K$_2$Sn$_2$O$_3$ [Cm, monoclinic] by PBEsol -> density 4.08 g/cc [measured: K2Sn2O3 (rhombohedral, R-3m): density 3.98 g/cm³]